Formula & System & Theory & Remark & ΔETS (vs. separated reactants) [eV] & Reaction barrier from the adsorbed state [eV] & ΔETS, inhibited minus uninhibited surface, each at its best site [eV] \\
\hline
bare tungsten(110) & reaction Mo(NtBu)2(NMe2)2 → Mo(NtBu)2(NMe2)* + NMe2* (Mo(NtBu)2(NMe2)2 = bis(tert-butylimido)bis(dimethylamido)molybdenum) at a full inhibitor layer of bis(dimethylamino)dimethylsilane (bound by SiMe2(NMe2)2 → SiC4H12N* + C2H6N*; 1.3 per nm²), surface cell area 1.48 nm² & r2SCAN+rVV10 & not checked against measurements; the inhibitors move aside, over an unknown barrier & 2.42 & 3.20 & 7.86 \\
amorphous SiO2 with 4.1 OH per nm² & reaction O-H* + WCl5 → O-WCl4* + HCl at a full inhibitor layer of acetic acid (bound by AcOH + OH* → C2H3O2* + H2O; 3.4 per nm²), less one molecule per cell,, 1.45 nm² cell & HSE06-D3(BJ)//r2SCAN+rVV10 & not checked against measurements; an unconfirmed saddle; one patch of a glass that a learned potential made; the slab has a lower form & 0.02 & 1.29 & 0.58 \\